{"formula": "W-Nb compound W4Nb3", "sg": "No. 166", "xc": "PET-OMAD-S (machine-learned potential)", "frequency of the lowest Γ-point optical mode (negative values denote imaginary frequencies) [cm^-1]": 120.3}
{"formula": "Cu3Al3SiSe8", "sg": "P-4", "xc": "PET-OMAD-S (machine-learned potential)", "compression modulus [GPa]": 58}
{"formula": "ordered Cd0.25Zn0.75O", "sg": "No. 215", "xc": "GGA-PBEsol", "formation energy per atom [eV per atom]": -1.3}
{"formula": "ordered TiSi0.5Sn0.5", "sg": "No. 119", "case": "on the lattice of Ti2AlSn", "xc": "r²SCAN", "remark": "without LO-TO splitting", "highest phonon wavenumber at q = 0 (without LO–TO splitting) [cm^-1]": 277}
{"formula": "LuInC3N6", "sg": "No. 146", "xc": "SCAN+rVV10", "remark": "doubtful: the cell isn't fully relaxed", "atomic volume [Å^3/atom]": 14}
{"formula": "InAlPAs", "sg": "No. 156", "case": "-4.5% uniaxial strain along [1-100]", "xc": "r²SCAN", "atomic volume [Å^3/atom]": 24}
{"formula": "Pb2SrS3", "sg": "P-3m1", "xc": "PET-OMAD-S (machine-learned potential)", "arithmetic mean of the Voigt and Reuss shear moduli [GPa]": 27.69, "Hill Young's modulus EH [GPa]": 70.73, "c11 [GPa]": 87.80, "c12 [GPa]": 28.99, "c13 [GPa]": 41.95, "c33 [GPa]": 74.54}
{"formula": "Na2LiAg3C6", "sg": "R32", "case": "+0.75% uniaxial strain along [11-20]", "xc": "r2SCAN+D3(BJ)-ATM", "calculated band gap Eg [eV]": 2.3}